Computed values

In₂Ga₂AsP₃ [No. 5] / SCAN+rVV10 / energy of mixing from InGaP2 and InGaAs2 in the I-42d structure 3.830 meV/atom